CO2 adsorbed on Mo/Si-terminated tetragonal MoSi2(110) by r²SCAN+rVV10//rev-vdW-DF2 (remark: the same calculation in rev-vdW-DF2 missed its lab check on binding energies) => Gibbs adsorption energy within the harmonic approximation at 200 °C and 10 Pa 0.08 eV, Gibbs adsorption energy within the harmonic approximation at 300 °C and 10 Pa 0.34 eV, Gibbs adsorption energy within the harmonic approximation at 400 °C and 10 Pa 0.59 eV
adsorbed MoOBr₂ on Mo(110) by r²SCAN+rVV10//rev-vdW-DF2 (remark: the same calculation in rev-vdW-DF2 missed its lab check on binding energies; some starts fell apart, so it may be short-lived) => Gibbs adsorption energy within the harmonic approximation at 200 °C and 10 Pa -4.08 eV, Gibbs adsorption energy within the harmonic approximation at 300 °C and 10 Pa -3.79 eV, Gibbs adsorption energy within the harmonic approximation at 400 °C and 10 Pa -3.50 eV